TiW$_{2}$Re(0 1 0) surface in Immm by r2SCAN => work function 4.66 eV
SrPd$_{4}$As$_{2}$(2 0 1) surface in P4$_{2}$/mnm by r2SCAN => work function 3.95 eV
La$_{2}$SiP(1 0 1) surface in Cmcm by r2SCAN => work function 2.98 eV
B2 SmRh(2 1 0) surface by r2SCAN => work function 3.04 eV
antiperovskite Sc$_{3}$PbB(3 1 0) surface by r2SCAN => work function 3.30 eV
B2 ScAu(2 2 1) surface by r2SCAN => work function 3.40 eV
Ti$_{2}$Si(2 0 1) surface in I4/mcm by r2SCAN => work function 3.66 eV
Sc$_{3}$N$_{2}$(01-15) surface in R-3m by r2SCAN => work function 2.78 eV
Hf$_{3}$GaC(1 5 0) surface in Cmcm by r2SCAN => work function 3.65 eV
AcIr3Zn2 in P6/mmm, (20-21) surface by r2SCAN => work function 3.95 eV
Y$_{3}$Cu$_{2}$Ga$_{9}$(1 3 0) surface in Immm by r2SCAN => work function 4.07 eV
Lu$_{2}$Pd$_{3}$Ga(11-20) surface in P-3m1 by r2SCAN => work function 3.69 eV
Er$_{6}$BeS$_{5}$(1 3 1) surface in C2/m by r2SCAN => work function 2.80 eV
Ba5SbI4 in I4/m, (121) surface by r2SCAN => work function 2.45 eV
VCrB$_{4}$(10-12) surface in P6/mmm by r2SCAN => work function 4.84 eV
Pd$_{13}$Ge$_{2}$(1 1 -2) surface in P-1 by r2SCAN+rVV10 => work function 5.11 eV
Fe$_{3}$Co$_{7}$(0 1 0) surface in C2/m by r2SCAN+rVV10 => work function 4.93 eV
LaIrGe$_{2}$(0 2 1) surface in Cmcm by r2SCAN => work function 2.94 eV
Ti$_{4}$N$_{3}$(10-14) surface in R-3m by r2SCAN => work function 3.07 eV
CrN$_{2}$(10-11) surface in P6$_{3}$/mmc, spin polarisation off by r2SCAN => work function 4.36 eV
ThSi$_{2}$(21-30) surface in P6/mmm by r2SCAN => work function 3.89 eV
ScPtAl(1 0 0) surface in Pnma by r2SCAN => work function 3.01 eV
TbScGe(0 0 1) surface in I4/mmm by PBEsol => work function 2.61 eV
NiPdSi2 in Pmc21, (110) surface, no spin by r2SCAN+rVV10 => work function 4.84 eV